Calculated properties

F on O's site in HfZrO4 in Pc (polar orthorhombic phase, Hf and Zr in alternate (001) planes, charge -1, at a 3-fold site of O, C1 symmetry, atom: the defect's F, with 2 Zr, 1 Hf and 4 O as neighbours) was studied in RPBE at r²SCAN's lattice, where its single-atom (Einstein) wavenumber (stiffest axis, with all other atoms held) equals 443 cm-1.
Within DFT (r2SCAN), a cadmium–fluorine defect pair (Cd_Ga–F_N) in wurtzite GaN (charge +1, Cs symmetry, atom: the defect's F, with 3 Ga and 1 Cd as neighbours) is found to have a single-atom (Einstein) wavenumber (stiffest axis, with all other atoms held) of 287 cm-1, a single-atom (Einstein) wavenumber (middle axis, with all other atoms held) of 276 cm-1 and a single-atom (Einstein) wavenumber (softest axis, with all other atoms held) of 252 cm-1.